Q: What does r2SCAN+rVV10 give for AgInTe3Zn (Cm)?
A: The formation energy is -0.38 eV/atom.

Q: What does DFT-PBEsol give for cubic Laves phase Fe2Sc?
A: The formation energy is -0.28 eV/atom.

Task: estimate the DFT-r2SCAN result for Li4NiO12Sn4 (Pc).
Answer: formation energy -1.80 eV/atom

Q: What does DFT-r2SCAN give for Zr3AlN (Cmcm)?
A: The formation energy is -1.09 eV/atom.

Task: estimate the r2SCANh result for Ca2O24OsS5Sn2 (P1).
Answer: formation energy -1.71 eV/atom

Task: estimate the r2SCAN+rVV10 result for In (Cmcm).
Answer: formation energy -0.01 eV/atom

Task: estimate the DFT-r2SCAN result for Au2Ba3Se2 (I2_13).
Answer: formation energy -1.53 eV/atom

Task: estimate the DFT-r2SCAN result for Ir3Y5 (P4/ncc).
Answer: formation energy -0.83 eV/atom

Q: What does r2SCAN+rVV10 give for BaHfS3 (Pnma)?
A: The formation energy is -2.16 eV/atom.

Q: What does DFT-r2SCAN give for HgZr3N2 (P-6m2)?
A: The formation energy is -1.34 eV/atom.

Q: What does DFT-r2SCAN give for Ta15C14 (Immm)?
A: The formation energy is -0.69 eV/atom.

Task: estimate the DFT-r2SCAN result for Al6Ba4O14 (I-42m).
Answer: formation energy -3.13 eV/atom